crystal; space group; method; result
C14 Laves phase BaMg2; -; DFT (r2SCAN); "London penetration depth without defects in r2SCAN, with any correction for spin-orbit coupling 78 nm; coherence length without defects in r2SCAN, with any correction for spin-orbit coupling 1865 nm; product of λ and the phonons' mean square energy in r2SCAN, with any correction for spin-orbit coupling 73 meV²; logarithmic mean energy of the phonons that couple 9.9 meV"
La6ZnSi2; Immm; DFT (r2SCAN); "London penetration depth without defects in r2SCAN, with any correction for spin-orbit coupling 159 nm; coherence length without defects in r2SCAN, with any correction for spin-orbit coupling 183 nm; product of λ and the phonons' mean square energy in r2SCAN, with any correction for spin-orbit coupling 64 meV²; logarithmic mean energy of the phonons that couple in r2SCAN, with any correction for spin-orbit coupling 7.1 meV"
hexagonal Ti3C2P; P63/mmc; DFT (r2SCAN); "London penetration depth without defects in r2SCAN, with any correction for spin-orbit coupling 57 nm; coherence length without defects in r2SCAN, with any correction for spin-orbit coupling 1134 nm; product of λ and the phonons' mean square energy in r2SCAN, with any correction for spin-orbit coupling 828 meV²; logarithmic mean energy of the phonons that couple 40.1 meV"
tetragonal LaMgAl3; I-4m2; DFT (r2SCAN); "London penetration depth without defects in r2SCAN, with any correction for spin-orbit coupling 73 nm; coherence length without defects in r2SCAN, with any correction for spin-orbit coupling 1643 nm; product of λ and the phonons' mean square energy in r2SCAN, with any correction for spin-orbit coupling 208 meV²; logarithmic mean energy of the phonons that couple in r2SCAN, with any correction for spin-orbit coupling 17.0 meV"